Calculated properties

## MnS2 (space group P21/c)
r2SCAN results
mean Bader charge (Mn): 0.95 e
mean Bader charge (S): -0.47 e

## C12H32Se2Si4 (space group P-1)
r2SCAN+rVV10 results
elastic constant (C11): 14.6 GPa
elastic constant (C12): 4.3 GPa
elastic constant (C13): 3.8 GPa
elastic constant (C22): 17.1 GPa
elastic constant (C23): 6.7 GPa
elastic constant (C33): 22.4 GPa

## Pd4Zn2GaSn (space group P4/mmm)
r2SCAN results
reflectance (450 nm): 39 %
reflectance (550 nm): 39 %
reflectance (633 nm): 66 %
reflectance (650 nm): 71 %

## VTa2Sb (space group Ama2)
r2SCAN results
nearest neighbours (Ta–V): 2.56 Å
nearest neighbours (Ta–Ta): 2.61 Å
nearest neighbours (V–Sb): 2.83 Å